First-principles data

HSE12s predicts that the (11-20) Mn4AuC2As surface in P-6m2 (7.4-Å-thick slab) has a density of states N(E) averaged over approximately E_F ± 0.2 eV of 0.287 states/eV per atom, a degree of spin polarisation around E_F of 7.08 % and a maximum atom-resolved spin moment of 3.956 Bohr magnetons.